DFT results

We ran WC on cubic La2AgPb [Fm-3m] and found that its theoretical band gap Eg is 0.00 eV. We ran HSE on SnPbAs2 [R3m] and found that its theoretical band gap Eg is 0.00 eV. When trigonal Ag2CuIn3 [P3m1] is calculated with vdW-DF, the theoretical band gap Eg is 0.00 eV. When Ta5W2 [C2/m] (-0.5% biaxial strain in the (001) plane) is calculated with HSE, the theoretical band gap Eg is 0.00 eV.